[DFT-r2SCAN] orthorhombic RuNbO4 (space group Cmmm): net spin moment = 0.0 Bohr magnetons per atom
[r²SCAN+rVV10] triclinic CuW3TeI5 (space group P-1): calculated density = 7.55 g/cm3, energy above the lowest-energy combination of other phases = 39 meV per atom, atomization energy per atom = 4.06 eV/atom
[PBE+U] monoclinic NiFeO(PO4) (space group C2/c): formation energy from the elements = -2.0 eV/atom
[DFT-r2SCAN] orthorhombic Na2HgSnS4 (space group Pmn21): formation energy from the elements = -0.8 eV/atom